Within PBEsol+D3(BJ), a monoclinic SrBiO2Br(010) slab (space group P2_1/m) (8.5 Å film) is found to have a CBM depth below vacuum of 2.6 eV.